First-principles data

1. ordered TiGe$_{0.5}$Si$_{1.5}$ in #5, neutral Si on the Ti site (next to 3 Ge and 7 Si), relative to the pure elements, supercell of 36 atoms: PBE formation energy 4.20 eV